Simulation summary

With PET-MAD-S 1.6 (machine-learned potential), we obtain for monoclinic ZnCdHg$_4$S$_2$Se$_4$ (Cm) (biaxially strained by +3% in the (100) plane) an energy relative to the unstrained structure of 11.36 meV/atom and a half-trace of the in-plane stress tensor (compression negative) of 2.227 GPa.

Calculations on KCrO2 (C2/m) with DFT (PBEsol) yield a magnetic moment per atom of 0.00 μB per atom.

With DFT (r2SCAN), we obtain for ordered CdS0.2Se0.2Te0.6 (R3m) an electron effective mass m* of 0.10 mₑ.

Calculations on MnPtNiGa (F-43m) (at 4 GPa) with DFT (PBEsol) yield a magnetic moment per atom of 1.02 μB per atom.

Calculations on rhombohedral Sr$_2$BaAsPO$_8$ (R3m) with mBEEF (remark: doubtful: it includes the strain energy of another functional's geometry) yield an E$_{form}$ of -2.89 eV per atom.

Calculations on AlO (Imm2) with DFT (PBEsol) yield a V/N of 14.7 Å3/atom.

With DFT (LDA), we obtain for cubic intermetallic Re$_3$Ir (Pm$\bar{3}$m) (+2% biaxial (001) strain at constant perpendicular cell length) a mean density of states in a window of roughly ±0.2 eV centred on E$_F$ of 0.763 states/eV per atom and a mean Fermi speed of 5.361 10⁵ m/s.

Calculations on monoclinic C$_2$H$_9$N$_{11}$O$_8$ (C2/c) with rVV10 (remark: without LO-TO splitting) yield a highest optical phonon frequency at Γ of 3485 cm⁻¹.